Calculated properties

Task: estimate the PBEsol on HSE06 geometries result for a complex of substitutional scandium on the zirconium site and substitutional lanthanum on the zirconium site in baddeleyite (ZrO<sub>2</sub>) (defect charge -1, electron spin 1/2, point symmetry ~C1) (remark: this charge is never the stable one).
Answer: sum of La atomic spin populations 0.03 electrons, sum of O atomic spin populations 0.99 electrons, sum of Sc atomic spin populations -0.01 electrons and sum of Zr atomic spin populations -0.01 electrons

Q: What does r2SCAN on HSE06 geometries give for Y on La's site in hexagonal La2O3 in P-3m1 (charge -1, spin 1/2, about Cs symmetry) (remark: the defect's images may have set the spin's place)?
A: The sum of La atomic spin populations is 0.48 electrons, the sum of O atomic spin populations is 0.46 electrons and the sum of Y atomic spin populations is 0.06 electrons.